PBEsol gives BaZnCO3F2 (space group P63/m) a formation energy from the elements of -2.41 eV atom⁻¹.